Calculated properties

Formula, Space group, System, Method, Volume [Å³ per atom]
NbVO5, Cm, -1.6% biaxial strain in the (001) plane, PET-OMat-S (machine-learned potential), 14